| formula | case | theory | remark | CQ(¹⁴N) [MHz] | Voronoi atomic spin population ρ [electrons] |
|---|---|---|---|---|---|
| β-trisilicon tetranitride | silicon vacancy (VSi), charge -3, spin 1/2, about Cs symmetry, nucleus: N with 2 Si at 1.62 Å, 3.04 Å from the atom with the most spin, mean of 2 alike | r²SCAN on HSE06 geometries | - | 0.85 | 0.029 |
| aluminium nitride (AlN) | oxygen-vacancy pair (ON–VAl), charge +1, spin 3/2, about Cs symmetry, nucleus: N with 4 Al at 1.89 Å, 2.87 Å from the atom with the most spin, mean of 2 alike | r²SCAN on HSE06 geometries | a state with opposed spins is lower; the ground state is unsure | 0.20 | 0.050 |
| sinoite (disilicon dinitride oxide) | oxygen divacancy (VO–VO), charge -1, spin 1/2, about Cs symmetry, nucleus: N with 3 Si at 1.72 to 1.83 Å, 1.83 Å from the atom with the most spin, mean of 2 alike | r²SCAN on HSE06 geometries | - | -2.26 | 0.025 |
| gallium mononitride (GaN) | aluminum-nitrogen pair (Al(Ga)–N(i)), charge 0, spin 1/2, about C1 symmetry, nucleus: N with 1 N at 1.36 Å, 2 Ga at 1.89 to 1.95 Å and 1 Al at 2.15 Å, part of the defect, 1.36 Å from the atom with the most spin | r²SCAN on HSE06 geometries | - | -4.34 | 0.255 |